Within LDA, the (30-31) surface of SrPd5 in P6/mmm is found to have a surface energy of 1.6 J/m². Within r2SCAN+rVV10, the (001) surface of PbPo2 in I4/mcm is found to have a surface energy of 0.4 J/m². Within r2SCANh, Sc17AlMo3O36 in P1 is found to have a calculated band gap of 3.6 eV. Within r²SCAN, Y2Cu3Si in Pmm2 is found to have a volume of 18 Å³ per atom.